Calculated properties

We ran r2SCAN+rVV10 on a regular In-O bond near the interface of amorphous SiO2 on amorphous InGaZnO4 (model 2) (0.4 Å into the amorphous SiO2 from interface 1, total charge 0, reaction: In-O + H2O → In-OH + H-O) (remark: one path at one site in one model; the bonds that change differ from those named; an end point may not be fully relaxed; the start differs between HSE06 and r2SCAN; not checked against measurements) and found that its formation energy of the initial state from the neutral site and gas-phase H2O is 0.02 eV.
We ran transition-state theory on HSE06-D3(BJ)//r2SCAN+rVV10 on the reaction Si-H* + SnCl4 → Si-Cl* + SnHCl3 on silicon (100) surface, 2×1 dimer reconstruction, with one hydrogen atom on each dimer atom (1.18 nm² cell, gas at 10 Pa) (remark: r2SCAN+rVV10 missed its lab check on sticking probabilities) and found that its log10 of the net turnover frequency in s⁻¹ at 150 °C, neglecting competing reactions is -6.0, its log10 of the net turnover frequency in s⁻¹ at 250 °C, neglecting competing reactions is -4.8, its log10 of the net turnover frequency in s⁻¹ at 350 °C, neglecting competing reactions is -4.0 and its log10 of the net turnover frequency in s⁻¹ at 450 °C, neglecting competing reactions is -3.4.
We ran ωB97M-V//r2SCAN+rVV10 on an inhibitor layer of aniline (bound by aniline + OH* → C6H6N* + H2O) on hydroxylated hexagonal La2O3(0001), with 10.0 OH per nm² (1.20 nm² cell) (remark: r2SCAN+rVV10 missed its lab check on layers' densities and losses; sensitive to the site; the full layer is unfavourable at 200 °C and 100 Pa; the slab has a lower form) and found that its saturated surface coverage, with filling stopped when sites run out or the energy gain per further molecule is more than 0.6 eV below that of the first is 3.3 molecules per nm².
When wurtzite Al0.67Sc0.33N with 4.17% Mg and 4.17% Si on the cation sublattice (stress-free, one quasi-random Al28Sc16Si2Mg2N48 cell) is calculated with HSE06 hybrid DFT (remark: the same calculation in r2SCAN+rVV10 missed its lab check), the thickness-extensional coupling factor squared, k_t² is 20.8 %.